r2SCAN on HSE06 geometries predicts that Sn on Hf's site next to Zr on Hf's site in monoclinic HfO2 [P21/c] (charge -1, spin 1/2, about C1 symmetry, nucleus: O with 1 Zr at 2.02 Å, 1 Hf at 2.10 Å and 1 Sn at 2.10 Å, 2.1 Å from the atom with the most spin) (remark: this charge is never the stable one; in a test radical the isotropic part was over 25% off the all-electron value) has an isotropic ¹⁷O hyperfine coupling a of -76.7 MHz and an axial ¹⁷O hyperfine coupling b (A∥ = a + 2b) of -8.98 MHz.
DFT-HSE06 gives the Mg-H pair (Mg<sub>Al</sub>–H<sub>i</sub>) in theta-Al<sub>2</sub>O<sub>3</sub> (charge +1, spin 1/2, on the Al site with 6 O at a mean 1.93 Å, about C1 symmetry, nucleus: O with 3 Al at 1.77 to 1.87 Å, 2.63 Å from the atom with the most spin) (remark: HSE06, which gave the structure, may spread the hole too far) an isotropic ¹⁷O hyperfine coupling a of -10.0 MHz, an axial ¹⁷O hyperfine coupling b (A∥ = a + 2b) of -10.1 MHz, a quadrupole coupling eQVzz/h of ¹⁷O of 3.81 MHz, a field-gradient asymmetry η of 0.36, a net spin on the atom (in its Voronoi cell) of 0.056 electrons and a net s spin on the atom (in its PAW sphere) of 0.002 electrons.